{"compound": "trigonal WMoS3Te", "space_group": "P3m1", "system": "+2% equibiaxial strain in (0001)", "method": "PET-OMat-S+D3(BJ) (machine-learned potential)", "strain energy per atom [meV atom⁻¹]": 10.78, "average in-plane stress (tensile positive) [GPa]": 4.468}
{"compound": "rhombohedral ScAl3O6", "space_group": "R3", "system": "-0.5% equibiaxial strain in (0001)", "method": "MACE-MPA-0 (machine-learned potential)", "strain energy per atom [meV atom⁻¹]": 0.700, "average in-plane stress (tensile positive) [GPa]": -2.414}
{"compound": "rock salt tin telluride", "space_group": "Fm-3m", "system": "-2% equibiaxial strain in (110)", "method": "PBE+SOC", "strain energy per atom [meV atom⁻¹]": 7.227, "average in-plane stress (tensile positive) [GPa]": -1.791}
{"compound": "orthorhombic PtNi3Si4", "space_group": "Pmc2_1", "system": "+1.5% equibiaxial strain in (001)", "method": "GGA-PBE", "remark": "doubtful", "strain energy per atom [meV atom⁻¹]": 3.838}
{"compound": "B2 CoAl", "space_group": "Pm-3m", "system": "-2% biaxial strain in the (001) plane", "method": "EAM (force field)", "strain energy per atom [meV atom⁻¹]": -5.330, "average in-plane stress (tensile positive) [GPa]": 6.417}
{"compound": "cubic LaPbAlNbO6", "space_group": "F-43m", "system": "+2% equibiaxial strain in (111)", "method": "PET-OMat-S (machine-learned potential)", "strain energy per atom [meV atom⁻¹]": 5.003, "average in-plane stress (tensile positive) [GPa]": 3.409}
{"compound": "Na2TaNbO6", "space_group": "P4/mmm", "system": "+3.6% uniaxial strain along [110]", "method": "PET-OMat-S (machine-learned potential)", "strain energy per atom [meV atom⁻¹]": 11.18, "stress along the uniaxial loading direction (positive for tension) [GPa]": 7.886}
{"compound": "tetragonal ScPb2SbO6", "space_group": "P4/mmm", "system": "uniaxial [110] strain of -1%", "method": "MACE-MPA-0 (machine-learned potential)", "strain energy per atom [meV atom⁻¹]": 0.952, "stress along the uniaxial loading direction (positive for tension) [GPa]": -2.232}
{"compound": "trigonal CaV2As2", "space_group": "P-3m1", "system": "-0.75% equibiaxial strain in (0001)", "method": "SevenNet-0 (machine-learned potential)", "strain energy per atom [meV atom⁻¹]": 0.780, "average in-plane stress (tensile positive) [GPa]": -0.869}
{"compound": "Sr2AlTaO6", "space_group": "P4/mmm", "system": "+1% biaxial strain in the (001) plane", "method": "GGA-PBE", "strain energy per atom [meV atom⁻¹]": 2.646, "average in-plane stress (tensile positive) [GPa]": 3.536}
{"compound": "rhombohedral ordered Sn0.25Si0.25Ge0.5", "space_group": "R3m", "system": "uniaxial [0001] strain of -2.4%", "method": "PET-MAD-S 1.6 (machine-learned potential)", "strain energy per atom [meV atom⁻¹]": 4.879, "stress along the uniaxial loading direction (positive for tension) [GPa]": -2.645}
{"compound": "orthorhombic InGa3As2Sb2", "space_group": "Cmm2", "system": "+1% equibiaxial strain in (001)", "method": "PBE+D3", "strain energy per atom [meV atom⁻¹]": 1.428, "average in-plane stress (tensile positive) [GPa]": 0.757}
{"compound": "monoclinic W2MoGeSi5", "space_group": "Cm", "system": "uniaxial [010] strain of -1%", "method": "GGA-PBE", "strain energy per atom [meV atom⁻¹]": 1.906, "stress along the uniaxial loading direction (positive for tension) [GPa]": -4.255}
{"compound": "orthorhombic silica (SiO2)", "space_group": "C222_1", "system": "uniaxial [001] strain of +1%", "method": "r²SCAN", "strain energy per atom [meV atom⁻¹]": 0.062, "stress along the uniaxial loading direction (positive for tension) [GPa]": 0.497}
{"compound": "TiMo3S4Se4", "space_group": "Pmm2", "system": "+3% biaxial strain in the (010) plane", "method": "DFT-LDA", "strain energy per atom [meV atom⁻¹]": 23.44, "average in-plane stress (tensile positive) [GPa]": 6.576}
{"compound": "L12 TaCo3", "system": "under biaxial strain of +1.5% in the (110) plane, other dimensions fixed", "method": "EAM (force field)", "strain energy per atom [meV atom⁻¹]": 8.706, "average in-plane stress (tensile positive) [GPa]": 7.315}